DFT results

Within mBEEF, orthorhombic ErMnO$_3$ is found to have a net spin moment of 1.35 μB/atom.